First-principles data

r²SCAN+U predicts that monoclinic Ti2WO6 (P2/m, monoclinic) has a calculated minimum vertical gap between the valence and conduction bands of 1.07 eV. r2SCAN gives monoclinic AgGa2ZrO6 (C2/c, monoclinic) a calculated minimum vertical gap between the valence and conduction bands of 0.69 eV.